Calculated properties

According to r2SCAN on HSE06 geometries, Co on La's site in hexagonal La2O3 (space group P-3m1) (charge -1, spin 3/2, about C3v symmetry, nucleus: O with 5 La at 2.41 to 2.82 Å, 3.55 Å from the atom with the most spin, mean of 3 alike) (remark: in a test radical the isotropic part was over 25% off the all-electron value) has an isotropic ¹⁷O HFCC of -0.33 MHz and an anisotropic part b of the ¹⁷O hyperfine interaction (A∥ = a_iso + 2b) of -0.37 MHz.

At the HSE06 on r2SCAN geometries (VASP) level, N on P's site at the coherent twin boundary on (111) in GaP (space group F-43m) (a rotation twin, charge 0) (remark: not checked against measurements) shows an E_seg at the site nearest the fault plane, negative for binding of 0.005 eV and a segregation energy at the lowest-energy site near the fault (negative = bound) of 0.001 eV.

According to ωB97M-V//ωB97X-D3(BJ), the reactant-side complex (gas-phase ligand exchange, ScH2Cl + BH3 → ScH3 + BH2Cl) (spin-zero state) (remark: not checked against measurements) has a H − H(separated reactants) at 298 K of -241.1 kJ mol⁻¹.

At the r²SCAN level, an O atom (bonded to 2 In and 1 Ga; 3.48 Å from the defect) at an O vacancy (charge 0; the missing O was bonded to 1 In and 2 Ga; nearest metals Ga at 1.5 Å, In at 1.6 Å, Ga at 2.6 Å, Ga at 3.3 Å and In at 3.4 Å) in amorphous In-Ga oxide (In:Ga = 1:1) (remark: not checked against measurements; a learned potential made the glass; with the core hole its sign may differ) shows an O 1s XPS binding energy shift (initial-state approximation) referenced to the mean of all O sites in the defect-free film of 0.29 eV and a ΔE_B(O 1s, initial state) with respect to the same site in the defect-free cell of -0.24 eV.

According to ωB97M-V//ωB97X-D3(BJ), the gas-phase ligand-exchange reaction Nb(CH3)F4 + Al(CH3)3 → Nb(CH3)2F3 + Al(CH3)2F (remark: not checked against measurements) has a reaction enthalpy ΔH_r (298 K) of -31.9 kJ mol⁻¹, a reaction Gibbs energy Δ_rG at 100 °C and 1 bar of -33.9 kJ mol⁻¹, a reaction Gibbs energy Δ_rG at 200 °C and 1 bar of -35.0 kJ mol⁻¹, a reaction Gibbs energy Δ_rG at 300 °C and 1 bar of -36.2 kJ mol⁻¹ and a reaction Gibbs energy Δ_rG at 400 °C and 1 bar of -37.4 kJ mol⁻¹.

At the LAK on r2SCAN geometries level, a Ga atom (bonded to 5 O at 1.84 to 2.34 Å) in a-InGaZnO (In:Ga:Zn = 2:3:1) (melt-quench model no. 3, without defects) (remark: such values missed their lab check; a learned potential made the glass) shows a ⁷¹Ga quadrupole coupling C_Q (eQV_zz/h) of -5.7 MHz.

According to PBEsol ΔSCF on r2SCAN+rVV10 geometries, an N atom (in C8H25HfN4; bonded to 2 C and Hf; one of 3 alike) of reacted Hf(NMe2)4 (turned into C8H25HfN4 (with H from the slab, on O)) on hydroxylated wurtzite ZnO(10-10) with 3.0 terminal OH, 3.0 bridging OH and 3.0 H2O per nm² (surface coverage 0.75 nm⁻²) (remark: its lab check passed, but had no case like this; other products may be lower) has a BE(N 1s) relative to E_vac of the surface prior to adsorption (single-line experimental calibration) of 402.42 eV.

At the B2GP-PLYP-D3(BJ)//ωB97X-D3(BJ) level, the gas-phase ion-pair formation e⁻ + TiCl3(SMe) → TiCl3⁻ + SMe⁺ (rearranged) + e⁻ (remark: not checked against measurements) shows a thermodynamic energy threshold E_thr at 0 K of 8.85 eV.

According to r2SCAN on r2SCAN+rVV10 geometries, a C atom (bonded to 3 H and N; one of 6 alike) of adsorbed HfCp(NMe2)3 (with a ligand detached from its metal) on pristine AlN(10-10) (surface coverage 0.59 nm⁻²) (remark: partly dissociated, with a bond stretched by over 18%; at best metastable, as a reacted form is lower) has a ground-state partial charge on C from Bader analysis of 0.37 e, a Bader charge on C in the core-hole state, including the charge of the hole of -0.73 e, a change in adsorbate Bader electron population from the ground state to the core-hole state (overestimates electron transfer) of 0.21 and a spread of the C 1s initial-state shifts across like atoms (highest minus lowest) of 0.85 eV.

At the r²SCAN level, a Ga atom (bonded to 5 O; 3.81 Å from the defect) at an O vacancy with one H 2.2 Å away (charge -1; as H on metal; the missing O was bonded to 4 In; the metals nearest to the vacant site are In at 1.8 Å, In at 2.0 Å, In at 2.4 Å, In at 2.6 Å and In at 3.7 Å) in a-InGaZnO (In:Ga:Zn = 3:1:1) (remark: such values missed their lab check; a learned potential made the glass; it may ionize in a larger cell; metals trap two of the electrons, and in HSE06 such forms are almost never as stable as charge +1) shows a ⁷¹Ga quadrupole coupling C_Q (eQV_zz/h) of -16.2 MHz and an EFG asymmetry parameter η of 0.71.

According to binary-encounter-Bethe (BEB) theory on G0W0 levels//ωB97X-D3(BJ), gaseous SiCl2(PMe3) (name: dichloro(trimethylphosphine)silicon) (remark: not checked against measurements) has an E(σ_max) for electron-impact ionization of 64 eV.

At the r2SCAN+rVV10 level, the band of the Si-O stretch of OH bonded to Si (2 modes per cell) at the reacting site before the step Hf-O-H* + SiCl4 → Hf-O-SiCl3* + HCl (earlier: HfCl4 binds at O-H and loses Cl as HCl, then H2O replaces the grafted group's Cl with OH, releasing HCl (three times)) on OH-terminated α-cristobalite SiO2(101) with 4.9 single Si-OH groups per nm² (1.6 nm² supercell) (remark: such values missed their lab check in r2SCAN+rVV10) shows an intensity-weighted band centre (harmonic) of 949 cm-1 and a vibrational wavenumber in the harmonic approximation with hydrogen exchanged for deuterium of 956 cm-1.

According to RPBE//r2SCAN+rVV10, the reaction O-H* + CoCp2 → O-Co(C5H5)* + CpH (first ligand exchange) on hydroxylated HfO2 (monoclinic) (-111), 2.3 terminal + 2.3 bridging OH/nm^2 (surface cell area 1.31 nm²) (remark: not checked against measurements) has an adsorption energy before reaction, E(adsorbed) − E(separated) of 0.26 eV, a reaction energy at the most stable site found, from separated reactants to separated products of 0.78 eV and a reaction energy excluding product desorption (separated reactants to adsorbed products) of 1.30 eV.

At the PBE0-D3(BJ)/SMD//B3LYP-D4 with no outer waters and a literature proton hydration energy level, the aqueous-phase conversion of [Sc(C2O4)(H2O)5]⁺ to [Sc(C2O4)(OH)(H2O)4] with release of H⁺ (ligand, in any protonation state: oxalate) (remark: the same calculation in ωB97M-V/SMD missed its lab check; the method's mean absolute error on like measurements is 4.1 log units) shows a pK_a at 25 °C of 5.0.

According to rev-vdW-DF2, the band of the in-plane vibration of H bonded to three Ir (the higher in wavenumber of 2 such; one mode per cell) at the reacting site before the step NMe2* + H* → HNMe2 (earlier: HNMe2 dissociates at a bond to H) on bare (111)-oriented Ir (1.0 nm² supercell) (remark: such values missed their lab check in r2SCAN+rVV10) has a harmonic frequency ω of 707 cm-1.

According to transition-state theory on HSE06-D3(BJ)//r2SCAN+rVV10, the reaction CH3* + H* → CH4(g) (recombinative desorption) at two bonded surface atoms (Ga-CH3 and As-H) on otherwise clean GaAs(110), strained by −1.5% in its plane (1.31 nm² cell) (remark: r2SCAN+rVV10 missed its lab check on barriers; a higher saddle may lie on the way) has a log10 of the rate constant in s⁻¹ at 400 °C of 1.4, a log10 of the rate constant in s⁻¹ at 550 °C of 3.5 and a log10 of the rate constant in s⁻¹ at 700 °C of 5.0.